| crystal | system | theory | remark | highest harmonic wavenumber of H [cm-1] | Bader charge of H [e] |
|---|---|---|---|---|---|
| H at an interstitial site in amorphous In-Ga-Zn oxide (In:Ga:Zn = 3:2:1 at. ratio) | charge state -1, H bonded to In (1.75 Å), closest O 2.40 Å away from H | r²SCAN | a learned potential made the glass; this method's wavenumbers just missed their lab check | 1621 | -0.39 |
| single H substituting for one O in amorphous Ga–Zn oxide of composition Ga:Zn = 5:1 | Ga–H–Zn bridge in charge state -1, Ga–H 1.63 Å, H–Zn 2.20 Å, min. H···O separation 2.55 Å | r²SCAN | a learned potential made the glass; this method's wavenumbers just missed their lab check | 1643 | -0.47 |
| interstitial H in amorphous In-Zn oxide (In:Zn = 5:1) | charge -1, with H bonded to In at 1.91 Å, In at 1.94 Å, and 2.67 Å from the nearest O | r²SCAN | a learned potential made the glass; this method's wavenumbers just missed their lab check | 1449 | -0.46 |
| single H substituting for one O in amorphous In–Zn oxide of composition In:Zn = 1:2 | charge +1, with H bonded to Zn at 1.69 Å, In at 2.08 Å, Zn at 2.16 Å, and 2.63 Å from the nearest O | r²SCAN | a learned potential made the glass; this method's wavenumbers just missed their lab check | 1403 | -0.50 |